Simulation summary

With one-shot HSE06 on r2SCAN+rVV10 orbitals and geometries, we obtain for a vacuum-separated Hf0.5Zr0.5O2 (111) slab containing 6 cation layers and constructed from the monoclinic structure (space group P21/c) (Hf and Zr in alternate planes, bare, doped with 1 La for Hf and 1 interstitial H per 49 Å² cell, dopants in the second cation layer) (remark: not checked against measurements) a dopant solution energy (H2O and hexagonal La2O3 consumed, monoclinic HfO2 formed) of -0.088 eV per La.

Calculations on the reaction Mo(C6H6)(CO)3* + O* → Mo(cyclo[CCHCHCHCHCH])(CO)3* + OH* on Mo(110) precovered with 9.1 O per nm² (1.75 nm² cell) with harmonic transition-state theory on optB88-vdW//rev-vdW-DF2 (remark: the same calculation in rev-vdW-DF2 missed its lab check on clean surfaces' barriers; the barrier may be far too high, as the path may not begin at the reactant's lowest pose; may be too fast, as any rise to the separated fragments isn't counted) yield a log10 of the site-normalized forward rate constant in s⁻¹ at unit coverages, 200 °C of -16.1, a log10 of the site-normalized forward rate constant in s⁻¹ at unit coverages, 300 °C of -10.8 and a log10 of the site-normalized forward rate constant in s⁻¹ at unit coverages, 400 °C of -7.2.

Calculations on a freestanding 1.4-nm-thick (11-20)-oriented thin film of Al3Ni2 in P-3m1 (7-atomic-layer-thick film) with RPBE on rescaled r2SCAN geometries (remark: not checked against measurements) yield an excess energy with respect to bulk at 0 K of 0.190 eV atom⁻¹ and an excess energy per unit nominal surface area at 0 K of 1.53 J/m2.

Calculations on an additional Cl atom in a-W4N (in one cell, at the most stable site, with nearby atoms W 2.38, W 2.38, W 2.55, W 2.57, N 2.64, N 2.68, N 2.69, N 2.70 Å away, without zero-point energy) with RPBE on rescaled r2SCAN geometries (remark: not checked against measurements; a learned potential made the glass) yield a solution energy Es per dissolved atom at the energetically preferred site, from Cl2 gas of 0.93 eV.

With HSE06//r2SCAN+rVV10, we obtain for the removal of one surface atom as WO2Cl2(g) on initially uncovered monoclinic-phase WO3 (001) facet following adsorption of 1.8 HCl per square nanometre (1.08 nm² supercell) (remark: not checked against measurements; an upper bound) a ΔE_removal at the most favorable site found, with any ligands drawn from the surface of 2.85 eV.

Calculations on C-Si bond scission in adsorbed SiC to give C* + Si* on Al/Co-terminated CoAl(110) with rev-vdW-DF2 (remark: not checked against measurements) yield a reaction energy E_rxn, non-interacting separate adsorbates of -0.78 eV.

Calculations on Y diffusion along the Σ11 (113)[1-10] symmetric tilt grain boundary in fcc Ir with RPBE (remark: the same calculation in r2SCAN missed its lab check) yield an energy of substitutional Y relative to the lowest-energy Y configuration there of 0.46 eV and a relative stability of the Y_Ir–V_Ir pair (energy above the most stable Y state there) of 0.00 eV.

With a mean-field microkinetic model on rev-vdW-DF2 (worse than guessing on published processes), we obtain for thermal ALD of MoSi2 on Mo/Si-terminated tetragonal MoSi2(110) from MoF6, then Si3H8 (doses: 10 Pa for 2 s then 100 Pa for 10 s, with 5 s purges) (remark: this model missed its lab check; some by-products' volatility is assumed; saturation is unsure, as dense layers rebuild the surface; by-products leave only because the model's crowding weakens their binding; self-limited growth; the amount may depend on the film's assumed reach; the outcome rests on a by-product's vapour pressure, which is very unsure) a net Mo GPC at 100 °C of 1.6 atoms/nm² and a net Si GPC at 100 °C of 3.3 atoms/nm².

Calculations on the reaction Si-CH3 + H2S → Si-SH + CH4 of one molecule with one Si-CH3 bond in hydrogenated amorphous silicon carbide (SiC:H) with 42% H (modelled as Si40C44H60) (lowest found in a search over such bonds) with rev-vdW-DF2 on r2SCAN+rVV10 geometries (remark: the same calculation in r2SCAN+rVV10 missed its lab check on reaction energies; the glass is a bond-switching model) yield a final-state energy relative to the free reactant molecule and pristine glass (by-product in the gas phase, negative if exoergic) of -0.94 eV.

Calculations on Zn on Sn's site in rutile SnO2 in P42/mnm (charge -1, spin 1/2, about Cs symmetry, nucleus: Zn with 6 O at 2.01 to 2.28 Å, part of the defect, 2.28 Å from the atom with the most spin) with DFT-HSE06 yield a CQ(⁶⁷Zn) of 10.4 MHz, an electric field gradient asymmetry parameter of 0.10, a net unpaired spin inside the atomic Voronoi polyhedron of -0.003 electrons, a net s-electron spin within the atom's projector augmented-wave sphere of -0.001 electrons, a p-orbital spin population in the atom's PAW sphere of -0.002 electrons and a d contribution to the site's PAW-sphere spin magnetisation of 0.001 electrons.

With DFT-r2SCAN, we obtain for Zr on C's site in C in Fd-3m (in its lowest form at each charge) a relaxation volume ΔV_rel of the -1 charge state, Fermi energy at the valence band edge of 16.8 Å3, a V_rel (q = -1, EF = CBM) of 16.0 Å3, a min. slope of formation energy vs. (001) biaxial tensile strain across orientational variants of the defect, q = -1, EF = VBM of -888 meV/%, a max. slope of formation energy vs. (001) biaxial tensile strain across orientational variants of the defect, q = -1, EF = VBM of -763 meV/%, a strain derivative of the defect formation energy for uniaxial stress along [110] (tensile strain positive), charge state -1, EF at the VBM, minimum over defect orientations of -438 meV/% and a max. dE_f/dε over orientations (uniaxial stress ∥ [110], tensile ε > 0, q = -1, EF = E_VBM) of -376 meV/%.

With DFT-r2SCAN, we obtain for an H interstitial near the interface of pseudomorphic In0.5Ga0.5As with InP(001) (3.1 Å into the In0.5Ga0.5As from interface 1, bonded to 1 As at charge +1, bonded to 1 Ga at charge -1, Fermi level at the VBM of In0.5Ga0.5As, against H2 molecules) (remark: one site in one model; not checked against measurements) a formation energy of the defect with charge q = +1 of 0.80 eV, a formation energy of the defect with charge q = 0 of 1.62 eV and a formation energy of the defect with charge q = -1 of 1.83 eV.

With DFT-r2SCAN, we obtain for interstitial H near the Ge(001)/GeO2 interface (d = 0.3 Å from interface 1 into a-GeO2, bonding: 1 O (q = +1), 1 Ge (q = -1)) (remark: one site in one model; includes a wider rearrangement of the stack; the same calculation in HSE06 missed its lab check) a thermodynamic transition level ε(+1/-1) relative to the Ge valence band maximum of 0.26 eV.

Calculations on a surface O atom (bonded to Ti, and to Si of the adsorbate; accepting an H bond from O; 0.1 Å above the adsorbate-free surface's top heavy atom) beside the adsorbed product of the step O-H* + SiH3(NiPr2) → O-SiH3* + HNiPr2 on hydroxylated (001) face of anatase-phase TiO2 bearing 4.7 terminal OH groups per square nanometer (surface coverage 0.78 nm⁻²) with r2SCAN on r2SCAN+rVV10 geometries (remark: the real surface's full reconstruction is left out; the product may have lower forms) yield a net Bader charge of the oxygen atom in the ground state of -1.39 e and a Q_Bader of O (final state, incl. core-hole charge) of -0.84 e.

Calculations on an unsupported (0001) nanosheet of 2 cation layers taken from the wurtzite polymorph of AlN (P6_3mc) (3 each of F⁻ and H⁺ adsorbed on the positive and negative surfaces, respectively, per 2×2 cell of 33 Å²) with r2SCAN+rVV10 (remark: not checked against measurements) yield a surface stress f along the 6.20 Å cell axis (f > 0 for tension) of 0.94 N/m, a surface stress perpendicular to the 6.20 Å cell edge (tensile positive) of 0.94 N/m and an absolute in-plane shear surface stress parallel to the 6.20 Å cell edge of 0.00 N/m.

With DFT-PBEsol, we obtain for the band of the O-H stretch of weakly hydrogen-bonded OH bonded to Si (one mode per cell) at the reacting site after the step O-H* + Hf(MeCp)2Me(OMe) → O-Hf(MeCp)Me(OMe)* + MeCpH on hydroxylated α-cristobalite SiO2(101) (single silanols, 4.9 OH/nm²) (1.6 nm² surface cell) (remark: not checked against measurements; the product may have lower forms; rough, from few k-points) an infrared band strength per cell, summed over the two in-plane axes of 390 km/mol.

Calculations on the aqueous reaction between the OH⁻ anion and SiH2(OH)-H that breaks the Si–H bond (associative pathway, 3 additional explicit waters, etchant concentration 1 mol/L) with DLPNO-CCSD(T)/CBS//B3LYP-D4 plus ωB97M-V/SMD solvation (remark: this method missed its lab check) yield a free energy of the product complex with respect to the isolated reactants at 25 °C of -92.0 kJ mol⁻¹.

With DFT-HSE06, we obtain for (V_O + F) near the interface of amorphous SiO2 with overlying monoclinic HfO2(001) (at a depth of 0.8 Å in monoclinic HfO2 from interface 2) (remark: one site in one model; this method missed its lab check) an isotropic Hf-177 hyperfine coupling constant of the atom with the largest spin density, charge state 0 of 218.7 MHz.

Calculations on one N atom replacing one O atom in amorphous Ga-Zn oxide (Ga:Zn atomic ratio 1:2) (charge -1, nitride-like, N bonded to Ga at 1.89 Å, Ga at 1.89 Å, Zn at 1.96 Å, Zn at 2.10 Å) with DFT-r2SCAN (remark: a learned potential made the glass) yield a maximum harmonic wavenumber ν̃_max of the defect atoms, host held fixed of 768 cm^-1 and a net charge on that N (Bader partitioning) of -1.61 e.

Calculations on Pd on Mo's site in MoP in P-6m2 with PBEsol on r2SCAN geometries (remark: not checked against measurements) yield a dissolution energy of Pd with elemental bulk Pd and Mo as reference states of 1.73 eV.

With HSE06 ΔSCF on r2SCAN+rVV10 geometries, we obtain for a C atom (in C5H7O2; bonded to O and 2 C; one of 2 alike) of reacted acetylacetone (enol) (split into C5H7O2 (on Zn) and H (on O)) on (0001)-oriented wurtzite-phase ZnO, surface-hydroxylated to 5.6 bridging OH groups/nm² (surface coverage 0.92 nm⁻²) (remark: not checked against measurements; the slab has an unscreened polarization field; other products may be lower; less sure, as electrons probably drifted into a level that the hole pulls down) a C 1s XPS binding-energy shift w.r.t. C bonded to O and 2 C in gas-phase 2,4-pentanedione (Hacac), bond lengths C-O 1.25 Å and C-C 1.43 to 1.50 Å of -2.33 eV.

With PBEsol on HSE06 geometries, we obtain for a H interstitial defect next to substitutional Ga on the Mg site in MgO in Fm-3m (charge +1, spin 1/2, about C4v symmetry, nucleus: Ga with 1 H at 1.70 Å and 5 O at 1.85 to 2.12 Å, part of the defect, 1.7 Å from the atom with the most spin) (remark: this charge is never the stable one; the isotropic part lacks core polarization) a gallium-69 contact hyperfine constant of 3968 MHz and an anisotropic part (A∥ − a_iso)/2 of the ⁶⁹Ga hyperfine interaction of 54.7 MHz.

With DFT-HSE06, we obtain for a Li interstitial defect next to substitutional Mn on the Ga site in wurtzite GaN (lowest-energy structure taken separately for each charge) (remark: the pair may not be bound; not checked against measurements) a formation energy change ΔE_form at the VBM for defect charge +2 and a -1.5% hydrostatic change in cell volume of 98 meV, a formation energy change ΔE_form at the VBM for defect charge +2 and a +1.5% hydrostatic change in cell volume of -96 meV, a change in defect formation energy at -2% biaxial strain in the (001) plane for charge state +2, with the Fermi level at the VBM of 373 meV, a change in defect formation energy at +2% biaxial strain in the (001) plane for charge state +2, with the Fermi level at the VBM of -116 meV, a strain-induced shift in formation energy for the lowest-energy defect orientation, uniaxial stress along [100], -1% strain, q = +2, EF = E_VBM of 108 meV and a strain-induced shift in formation energy for the lowest-energy defect orientation, uniaxial stress along [100], +1% strain, q = +2, EF = E_VBM of -14 meV.

Calculations on substitutional N on the As site next to substitutional Cu on the Ga site in ZB GaAs (lowest-energy structure taken separately for each charge) with DD-r2SCAN yield a relaxation volume ΔV_rel of the -1 charge state, Fermi energy at the valence band edge of -33.5 Å3, a V_rel (q = -1, EF = CBM) of -51.7 Å3, a min. slope of formation energy vs. (001) biaxial tensile strain across orientational variants of the defect, q = -1, EF = VBM of 165 meV/%, a max. slope of formation energy vs. (001) biaxial tensile strain across orientational variants of the defect, q = -1, EF = VBM of 207 meV/%, a strain derivative of the defect formation energy for uniaxial stress along [110] (tensile strain positive), charge state -1, EF at the VBM, minimum over defect orientations of 64 meV/% and a max. dE_f/dε over orientations (uniaxial stress ∥ [110], tensile ε > 0, q = -1, EF = E_VBM) of 140 meV/%.

Calculations on an O atom (bonded to 3 In and 1 Ga at 1.95 to 2.35 Å) in amorphous In-Ga-O with In:Ga = 3:1 (quenched, defect-free, sample ID 8) with DFT-r2SCAN (remark: such values missed their lab check; a learned potential made the glass) yield a C_Q (e²qQ/h) of ¹⁷O of -1.57 MHz and a quadrupolar asymmetry parameter ηQ of 0.40.

Calculations on Al(CH3CH(CH2)CH3)3(ads) + CuI(ads) → Al(CH3CH(CH2)CH3)3I(ads) + Cu(ads) on θ-CuAl2(101) with mixed Al/Cu termination with optB88-vdW//rev-vdW-DF2 (remark: the same calculation in rev-vdW-DF2 missed its lab check; only an estimate, as no saddle converged) yield an E_act vs. separately adsorbed reactants of 0.29 eV.

With LAK on r2SCAN geometries, we obtain for Zn2SnO4 (P4122) with 12.5% of the Sn sites occupied by Hf (1.5×10²¹ cm⁻³) (without spin-orbit coupling, periodic arrangement of neutral dopant atoms, undoped bulk r2SCAN cell dimensions) (remark: not checked against measurements) a conduction band velocity normalized to the undoped band's at the level one electron per dopant would reach (corrected for the dopant array's band folding) of 0.99, a spectral weight of the unfolded conduction band at the hypothetical EF for n = N_dopant of 96 %, a fraction of conduction-band weight on hafnium at the level one electron per dopant would fill to of 0.8 % and a conduction-band character from the original atom on the dopant site before substitution, at the one-electron-per-dopant Fermi level of 2.8 %.

Calculations on the gas-phase ligand-exchange reaction Zr(N(CH3)2)4 + Si2H6 → ZrH(N(CH3)2)3 + CH3N(CH3)SiH2SiH3 with r2SCAN-D4//ωB97X-D3(BJ) (remark: not checked against measurements) yield a 298 K reaction enthalpy of 57.8 kJ mol⁻¹.

Calculations on a C atom (in C12H31MoN4; bonded to 3 H and C; one of 6 alike) of reacted Mo(NtBu)2(NMe2)2 (turned into C12H31MoN4 (with H from the slab, on O)) on Si(100)-2×1 surface saturated with H–Si–Si–OH dimers, all oriented the same way within a row (surface coverage 0.42 nm⁻²) with PBEsol ΔSCF on r2SCAN+rVV10 geometries (remark: not checked against measurements; the surface is metastable, as it has a lower form; other products may be lower) yield a core-level C 1s binding-energy shift (relative to C bonded to 3 H and C in gaseous Mo(NtBu)2(NMe2)2) of -0.28 eV.

With DFT-r2SCAN, we obtain for solute Ru at the Mo(110)/bcc-Ta(110) CSL heterointerface (one solute atom per 0.63 nm², with Ta strained 1.1% and 1.1% to fit a 9:8 surface-cell match at 19.5° rotation) (remark: not checked against measurements; an idealized interface, with no sites tried inside the Ta; an atom of the conductor has entered the other material) an E_seg^FS, solute from a bulk substitutional site in Mo to the Mo fracture surface (negative = binding) of -1.30 eV.

Calculations on substitutional Mg on the Al site next to substitutional Mg on the Al site in theta-Al2O3 (charge +1, spin 3/2, on the Al site with 4 O at a mean 1.77 Å and the Al site with 6 O at a mean 1.93 Å, about C1 symmetry, nucleus: Mg with 6 O at 1.96 to 2.12 Å, part of the defect, 2.06 Å from the atom with the most spin) with PBEsol on HSE06 geometries yield a CQ(²⁵Mg) of 5.46 MHz and a net unpaired spin inside the atomic Voronoi polyhedron of -0.003 electrons.

With r2SCAN on HSE06 geometries, we obtain for substitutional O on the P site next to substitutional Cd on the Ga site in zinc-blende GaP in F-43m (charge -1, spin 1/2, about C3v symmetry, nucleus: P with 4 Ga at 2.36 to 2.40 Å, 2.4 Å from the atom with the most spin, mean of 6 alike) (remark: this charge is never the stable one; probably depends on the cell's size) a net unpaired spin inside the atomic Voronoi polyhedron of 0.025 electrons.